Calculations on a Si dopant on a Nb site (SiNb) in Al3Nb (I4/mmm) (D022 structure) with DFT-PBEsol (remark: not checked against measurements) yield a formation energy relative to that of Si's most stable site (extreme Al-rich limit, where a native defect costs no energy) of 0.93 eV, a formation energy relative to that of Si's most stable site (extreme Nb-rich limit, where a native defect costs no energy) of 5.02 eV and a formation energy relative to that of Si's most stable site (chemical potentials midway between their two extremes) of 2.98 eV.